{"formula": "zinc-blende CSi", "case": "iron substituting for silicon (Fe_Si), energetically preferred configuration in each charge state", "xc": "HSE", "remark": "it may have changed its form; not checked against measurements", "CTL (0/-1) from the valence band edge at -1% strain, [110] uniaxial loading, most favourable orientation [eV]": 0.994}